Calculated properties

Calculations on InB$_{3}$N$_{3}$P (Amm2) with SCAN yield a ΔE$_{f}$ of -0.41 eV/atom.